[r2SCAN] ReAlSi (space group Fdd2, #43): volumetric mass density = 9.95 g cm⁻³, formation energy ΔE_cp relative to the most competing phases = 77 meV per atom, cohesive energy (E_coh) = 5.70 eV atom⁻¹